Computed values

1. Pd3In2PCl in R3m, 5 GPa: DFT-PBEsol atomic volume 17.6 Å³/atom
2. InGa6ScN8 in P-42m: GFN1-xTB (tight binding) shear modulus (VRH average) 43.87 GPa, polycrystalline Young's modulus (Hill) 115.0 GPa, C11 144.8 GPa, C12 79.19 GPa, C13 80.62 GPa, C33 138.4 GPa